First-principles data

Calculations on a Ga atom (bonded to 4 O; 3.80 Å from the defect) at an O vacancy holding one H (charge -1; as H on metal; the missing O was bonded to 3 Ga; nearest metals Ga at 1.6 Å, Ga at 1.8 Å, Ga at 2.1 Å, Ga at 3.4 Å and Ga at 3.4 Å) in amorphous gallium-zinc oxide (5:1 Ga:Zn) with LAK on r2SCAN geometries (remark: such values missed their lab check; a learned potential made the glass; metals trap two of the electrons, and in HSE06 such forms are almost never as stable as charge +1) yield a quadrupole coupling C_Q of ⁷¹Ga of -19.5 MHz. Calculations on a Ga atom (with a share of the trapped electrons; neighbours O at 1.91 and 1.98 Å; nearest metal Zn at 2.57 Å; 2.39 Å from the defect) at an O vacancy holding one H (charge -1; as H on metal; the missing O was bonded to 3 In and 1 Ga; nearest metals In at 2.1 Å, In at 2.3 Å, Ga at 2.4 Å, In at 2.6 Å and Ga at 3.7 Å) in InGaZnO4 in the amorphous phase with LAK on r2SCAN geometries (remark: such values missed their lab check; a learned potential made the glass; metals trap two of the electrons, and in HSE06 such forms are almost never as stable as charge +1; the sign means little, as η is near 1) yield a quadrupole coupling C_Q of ⁷¹Ga of -41.9 MHz and a field-gradient asymmetry η of 0.91. With LAK on r2SCAN geometries, we obtain for a Ga atom (bonded to 5 O; to 6 O without the defect; 2.29 Å from the defect) at an O vacancy (charge 0; the missing O was bonded to 4 Ga; nearest metals Ga at 1.5 Å, Ga at 1.8 Å, Ga at 2.3 Å, Ga at 2.3 Å and Ga at 3.4 Å) in Ga2O3 in the amorphous phase (remark: such values missed their lab check; a learned potential made the glass) a quadrupole coupling C_Q of ⁷¹Ga of -16.5 MHz. Calculations on a Ga atom (bonded to 5 O at 1.88 to 2.03 Å) in amorphous multicomponent oxide with In, Ga and Zn cations in a mole ratio of 4:1:1 (quenched, defect-free, sample ID 4) with LAK on r2SCAN geometries (remark: such values missed their lab check; a learned potential made the glass; the sign means little, as η is near 1) yield a quadrupole coupling C_Q of ⁷¹Ga of -18.7 MHz. Calculations on a Ga atom (with a share of the trapped electrons; neighbours O at 1.86, 1.96, 2.01 and 2.14 Å; nearest metal In at 2.91 Å; 1.93 Å from the defect) at an O vacancy (charge 0; the missing O was bonded to 1 In and 3 Ga; nearest metals In at 1.8 Å, Ga at 1.9 Å, Ga at 2.3 Å, Ga at 2.3 Å and Ga at 3.2 Å) in amorphous indium-gallium oxide (1:2 In:Ga) with HSE06 on r2SCAN geometries (remark: such values missed their lab check; a learned potential made the glass) yield a quadrupole coupling C_Q of ⁷¹Ga of -18.3 MHz and a field-gradient asymmetry η of 0.68. Calculations on a Ga atom (bonded to 4 O; 3.69 Å from the defect) at an O vacancy holding one H (charge +1; as H on metal; the missing O was bonded to 1 In and 2 Ga; nearest metals Ga at 1.8 Å, In at 2.2 Å, Ga at 2.9 Å, Ga at 3.4 Å and Ga at 3.6 Å) in amorphous multicomponent oxide with In, Ga and Zn cations in a mole ratio of 2:3:1 with LAK on r2SCAN geometries (remark: such values missed their lab check; a learned potential made the glass; includes a lasting rearrangement of the glass) yield a quadrupole coupling C_Q of ⁷¹Ga of -25.7 MHz. With LAK on r2SCAN geometries, we obtain for a Ga atom (bonded to 5 O; 3.45 Å from the defect) at interstitial H (charge -1; as H on metal; nearest metals Ga at 1.7 Å, In at 2.0 Å, Ga at 2.7 Å, In at 3.3 Å and In at 3.3 Å) in amorphous indium-gallium oxide (1:1 In:Ga) (remark: such values missed their lab check; a learned potential made the glass; usually not the lowest form at this charge) a quadrupole coupling C_Q of ⁷¹Ga of -18.3 MHz. With r2SCAN, we obtain for a Ga atom (bonded to 5 O; to 4 O without the defect; 2.60 Å from the defect) at interstitial H (charge -1; as a hydroxyl; nearest metals Ga at 2.6 Å, Ga at 2.6 Å, Ga at 2.7 Å, Ga at 2.8 Å and Ga at 2.8 Å) in amorphous In-Ga oxide (In:Ga = 1:5) (remark: such values missed their lab check; a learned potential made the glass; metals trap two of the electrons, and in HSE06 such forms are almost never as stable as charge +1; includes a lasting rearrangement of the glass) a quadrupole coupling C_Q of ⁷¹Ga of -12.3 MHz and a field-gradient asymmetry η of 0.23. With r2SCAN, we obtain for a Ga atom (neighbours O at 1.81, 1.83 and 1.88 Å; H at 1.56 Å; nearest metal Ga at 3.02 Å; 1.56 Å from the defect) at an O vacancy holding one H (charge +1; as H on metal; the missing O was bonded to 2 Ga and 1 Zn; nearest metals Ga at 1.7 Å, Zn at 1.9 Å, Ga at 2.1 Å, Ga at 2.9 Å and In at 3.5 Å) in amorphous multicomponent oxide with In, Ga and Zn cations in a mole ratio of 1:3:2 (remark: such values missed their lab check; a learned potential made the glass) a quadrupole coupling C_Q of ⁷¹Ga of -15.2 MHz and a field-gradient asymmetry η of 0.69. Calculations on a Ga atom (bonded to 5 O; 3.65 Å from the defect) at an O vacancy holding one H (charge -1; as H on metal; the missing O was bonded to 1 In, 2 Ga and 1 Zn; nearest metals Ga at 1.6 Å, In at 1.8 Å, Ga at 2.1 Å, Zn at 2.6 Å and Zn at 3.6 Å) in amorphous multicomponent oxide with In, Ga and Zn cations in a mole ratio of 1:2:1 with HSE06 on r2SCAN geometries (remark: such values missed their lab check; a learned potential made the glass; metals trap two of the electrons, and in HSE06 such forms are almost never as stable as charge +1) yield a quadrupole coupling C_Q of ⁷¹Ga of 27.4 MHz. Calculations on a Ga atom (bonded to 4 O; 3.08 Å from the defect) at interstitial H (charge +1; as a hydroxyl; nearest metals Ga at 2.4 Å, Zn at 2.5 Å, Ga at 3.1 Å, In at 3.2 Å and Zn at 3.7 Å) in amorphous multicomponent oxide with In, Ga and Zn cations in a mole ratio of 3:2:1 with LAK on r2SCAN geometries (remark: such values missed their lab check; a learned potential made the glass) yield a quadrupole coupling C_Q of ⁷¹Ga of 9.8 MHz. Calculations on a Ga atom (bonded to 4 O; 3.85 Å from the defect) at an O vacancy (charge +2; the missing O was bonded to 3 In and 1 Zn; nearest metals Zn at 2.1 Å, In at 2.2 Å, In at 2.8 Å, In at 2.9 Å and Ga at 3.1 Å) in amorphous In-Ga-Zn oxide (In:Ga:Zn = 2:1:1) with HSE06 on r2SCAN geometries (remark: such values missed their lab check; a learned potential made the glass; includes a lasting rearrangement of the glass) yield a quadrupole coupling C_Q of ⁷¹Ga of 14.3 MHz.